1. zinc-blende Si₀.₅Ge₀.₅, Si-site S, chemically ordered alloy, total spin moment of 0 μ_B in the +2 charge state and 1 μ_B in the +1 charge state: r2SCAN (remark: such energies were too low in their lab check) vertical emission energy for radiative electron capture at charge state +2 0.60 eV, vertical absorption energy for exciting an electron from the defect at charge +1 to the conduction band 0.66 eV, vertical emission energy for radiative capture of a hole by the defect in charge state +1 0.11 eV, E_abs for hole photoemission to the valence band from q = +2 (vertical) 0.17 eV